Computed values

gaseous TiCp(NH2)3 (name: triamido(cyclopentadienyl)titanium) was studied in ωB97X-D3(BJ), where its Hirshfeld partial charge on titanium equals 0.45 e, its cyclopentadienyl Hirshfeld charge q(Cp) equals 0.02 e and its net Hirshfeld charge per NH₂ group equals -0.16 e.

An O atom (bonded to 1 In, 1 Ga and 1 Zn; 2.54 Å from the defect) at an O vacancy (charge 0; the missing O was bonded to 1 Ga and 2 Zn; nearest metals Zn at 1.6 Å, Ga at 1.7 Å, Zn at 1.8 Å, Zn at 2.7 Å and Zn at 3.3 Å) in amorphous InGaZnO4 was studied in r2SCAN (remark: not checked against measurements; a learned potential made the glass; with the core hole its sign may differ), where its initial-state O 1s core-level binding energy shift relative to the O average in the defect-free film equals -0.05 eV and its initial-state O 1s core-level shift (CLS) from the same atom's binding energy in the pristine structure equals 0.19 eV.

Within G0W0 from r²SCAN + r²SCAN+rVV10 relaxation energies, Be_W in 2H-tungsten disulfide in P63/mmc, #194 (remark: a lower state may be missing; not converged with the cell's size; not checked against measurements) is found to have a (0/-) acceptor level above the valence band of 0.35 eV and a (-/2-) double acceptor level above the valence band of 1.11 eV.

interstitial H near the interface of amorphous Al2O3 on amorphous InGa3Zn2O8 (0.6 Å into the amorphous Al2O3 from interface 1, bonded to 1 O at charge +1, bonded to 2 O at charge -1) was studied in HISS (remark: one site in one model; one charge is only metastable; the H stays a proton, with its electrons on the stack's own atoms; the same calculation in HSE06 missed its lab check), where its (+1/0) charge transition level above the VBM of amorphous InGa3Zn2O8 equals 5.90 eV and its (+1/-1) charge transition level above the VBM of amorphous InGa3Zn2O8 equals 4.25 eV.

Within PBEsol on HSE06 geometries, Pt on Si's site next to interstitial C in diamond cubic Si in Fd-3m (charge +1, spin 1/2, about Cs symmetry, nucleus: Pt with 5 Si at 2.40 to 2.68 Å, part of the defect, 3.6 Å from the atom with the most spin) is found to have a N↑ − N↓ in the atom's Voronoi cell of 0.010 electrons.

the clean TaC(100) surface with an adsorbed Ir_6 cluster (most stable isomer not lying flat on the surface) was studied in r²SCAN+rVV10, where its smallest Ir-Ir separation within the cluster equals 2.54 Å, its d_min to surface C equals 1.92 Å, its total Bader charge of the cluster equals -2.30 e, its ms of the cluster (Hirshfeld, net) equals 0.0 μ_B and its E_adh (vs. isolated cluster at its as-adsorbed geometry, positive if bound) equals 20.95 eV.

Within PBEsol, Au_2 on TiN(111) with the next N plane completely substituted by NH groups (adsorption only, no surface reaction) (remark: the same calculation in r2SCAN+rVV10 missed its lab check; an idealized termination) is found to have an energy of the heaped or upright form less the flat-lying form of -0.44 eV.

Within PBEsol (partly with r²SCAN force constants) + T-matrix and Boltzmann transport, W_Al in wurtzite aluminum nitride (charge state +1, 2 unpaired electrons, free-carrier scattering neglected, defect concentration 1 × 10²⁰ cm⁻³, T = 300 K, RTA) (remark: the same calculation in r2SCAN missed its lab check on dopants that give free carriers; the defect's scattering is probably a little low; leaves out scattering by the defect's spin or reorientation) is found to have a phonon frequency f_50 at 50% of the accumulated κph of 6.9 THz and a phonon mean free path ℓ at which the normalised accumulated κ is 50% of 41 nm.

Interstitial N next to interstitial N in monoclinic HfO2 in P21/c (charge 0, atom: N with 1 N at 1.14 Å and 5 Hf at 2.33 to 2.91 Å, part of the defect) was studied in r2SCAN, where its net Bader charge on N in the ground state equals -0.23 e.

Within r²SCAN+rVV10, Ca-doped SrHfO3 perovskite (2 Ca replacing Sr per 8 f.u.) (one special quasirandom structure, stress-free, space group P21/m) (remark: not checked against measurements) is found to have a ⟨Ca–X⟩ bond length of 2.524 Å, a shortest Ca–X bond (X = any bonded atom) of 2.397 Å, an effective coordination number (ECN) of calcium of 6.7, a maximum displacement of calcium atoms from their ideal sites of 0.25 Å, a ⟨Sr–X⟩ bond length of 2.646 Å and a shortest Sr–X bond (X = any bonded atom) of 2.474 Å.

Reacted CoCp(CO)2 (split into C5H5Co (on Ir) and 2 × CO (on Ir)) on bare Ir(111) (coverage 0.98 per nm²) was studied in r²SCAN on r²SCAN+rVV10 geometries (remark: other products may be lower), where its work function with the adsorbate present equals 4.85 eV.

Within HISS, interstitial H near the interface of SiO2 on Si(001) under 1.5% biaxial tension (5.5 Å into the amorphous SiO2 from interface 1, bonded to 1 O at charge +1, bonded to 1 Si at charge -1, Fermi level at the VBM of Si, against H2 molecules) (remark: one site in one model; not checked against measurements) is found to have an E_form(q = +1) of 0.79 eV, an E_form(q = 0) of 2.44 eV and an E_form(q = -1) of 2.72 eV.

a Ru monomer on W(100) was studied in transition-state theory on r²SCAN+rVV10 (remark: this method missed its lab check on barriers; the slab's magnetism may be an artefact), where its hopping rate per path in the easiest direction at 25 °C equals 3.2e-13 s⁻¹, its hopping rate per path in the easiest direction at 100 °C equals 3.2e-08 s⁻¹, its hopping rate per path in the easiest direction at 250 °C equals 0.016 s⁻¹ and its hopping rate per path in the easiest direction at 400 °C equals 23 s⁻¹.

Within transition-state theory on HSE06-D3(BJ)//r²SCAN+rVV10, H2 adsorbed on amorphous WO3 with 4.1 OH per nm² (a model of tungsten's native oxide), carrying the product of O-H* + MoO2Cl2 → O-MoO2Cl* + HCl (surface cell area 1.46 nm², p = 10 Pa) (remark: not checked against measurements; one patch of a glass that a learned potential made; the precursor's own reaction is doubtful) is found to have a log10(equilibrium coverage) of the molecularly adsorbed species at 250 °C, as a fraction of sites and with reactions neglected of -7.0.

gaseous BMeBr2 (name: dibromo(methyl)borane) was studied in r²SCAN-D4//ωB97X-D3(BJ) (remark: this method's mean absolute error is over its lab check's limit), where its vertical ionization energy equals 10.11 eV.

Within r²SCAN with a full core hole, an O atom (neighbours Ga at 1.84 Å (which has 4 O), Ga at 1.85 Å (4 O), Zn at 1.99 Å (4 O)) in amorphous In-Ga-Zn-O (In:Ga:Zn = 1:2:1) (no defects, quench #1, broadening = 1 eV, energy calibrated to expt. ZnO peak) (remark: such values missed their lab check; a learned potential made the glass) is found to have a leading-edge position of the O K-edge XAS at σ_abs = 0.25 Mb of 532.98 eV, a center of gravity of the O K-edge absorption from 528 to 548 eV of 538.64 eV, an energy of the 1st of 4 peaks in the oxygen K-edge X-ray absorption spectrum of 534.7 eV, an energy of the 2nd of 4 maxima in the oxygen K-edge X-ray absorption spectrum of 536.9 eV, an O K-edge absorption peak energy (3rd of 4 peaks) of 542.2 eV and a X-ray absorption peak energy Ep (O K edge, 4th of 4 peaks) of 544.8 eV.

The reaction Si-O + H2O → Si-OH + H-O of one molecule with one Si-O bond in a-Si2N2O (one bond chosen as representative, 1.61 Å long, coordination 3 O + 1 N at the attacked Si and 2 Si at the leaving O, angle at that O 122°) was studied in PBE0-D3(BJ) on r²SCAN+rVV10 geometries (remark: barely checked against measurements; a learned potential made the glass; probably about 0.2 eV too low, to judge by coupled cluster on molecules; the attacked bond doesn't fully break), where its barrier height ΔE‡ relative to the infinitely separated molecule and glass equals 2.40 eV and its activation energy relative to the molecule's lowest-energy state next to the bond equals 2.52 eV.

monoclinic ZrO2, space group P21/c, with In on 6.25% and Nb on 6.25% of cation sites (fully relaxed, single Zr28In2Nb2O64 SQS) was studied in HSE06 (remark: not checked against measurements), where its theoretical electronic band gap (counting any defect levels) equals 4.68 eV.

*CHCHCHCHCH + *O → *CHCHCCHCH + *OH on Mo(110) was studied in RPBE//rev-vdW-DF2 (remark: not checked against measurements), where its energy change of the surface reaction, each species adsorbed on its own equals 0.73 eV.

Within LAK on r²SCAN geometries, germanium (space group Fd-3m) with a substitutional aluminum concentration of 1.4×10²¹ atoms/cm³ (3.12 at.%) (periodic charge-neutral doping, pristine r2SCAN lattice constants, SOC not included, using the L-valley conduction band edge) (remark: not checked against measurements) is found to have a theoretical band gap Eg of the undoped host of 0.754 eV.

Within DD-PBE0 on HSE06 geometries, Cr_Si in low quartz (silica) (charge +1, spin 1/2, about C2 symmetry, nucleus: O with 2 Si at 1.60 to 1.62 Å, 3.54 Å from the atom with the most spin, mean of 2 alike) is found to have a Fermi contact hyperfine coupling a_iso of ¹⁷O of -0.99 MHz, a ¹⁷O anisotropic HFCC A_aniso (A∥ = A_iso + 2A_aniso) of -0.41 MHz, a ¹⁷O CQ of -5.45 MHz and a N↑ − N↓ in the atom's Voronoi cell of 0.001 electrons.

Within LDA, monoclinic Hf0.5Zr0.5O2, space group P21/c, with Gd on 12.5% and Ta on 12.5% of cation sites (fully relaxed, single Hf12Zr12Gd4Ta4O64 SQS) (remark: not checked against measurements) is found to have a shortest lattice parameter of the pseudocubic cell of 5.084 Å, a bpc (apc ≤ bpc ≤ cpc) of 5.196 Å and a longest cell edge in the pseudocubic setting of 5.230 Å.

A Mo atom (bonded to 2 O at 2.18 to 2.24 Å and 8 Mo at 2.64 to 3.22 Å; in the electrode's outer plane) in a stack of monoclinic HfO2(010) between Mo(110) electrodes was studied in r²SCAN ΔSCF (remark: atoms' shifts narrowly missed their lab check; one small model of the interface), where its Mo 3d5/2 XPS peak position in binding energy (EF = 0, calibrated to one measured peak) equals 228.26 eV and its Mo 3d chemical shift from the mean binding energy in the electrode interior equals 0.13 eV.

Within HSE06 ΔSCF on r²SCAN+rVV10 geometries, a Hf atom (in C6H18HfN3; bonded to 3 N, and to 2 O of the surface) of the adsorbed product of the step Hf(NMe2)4 → Hf(NMe2)3* + NMe2* on hexagonal La2O3 with a bare (0001) surface (adsorption density 0.83 nm⁻²) (remark: its lab check passed, but had no case like this; its calibration, in a metal, may not carry over; the product may have lower forms; a little less sure, as it converged slowly; less sure for a transition metal in a compound) is found to have a Hf 4f7/2 binding energy (referenced to the vacuum level of the adsorbate-free surface, calibrated to one measured line) of 19.18 eV.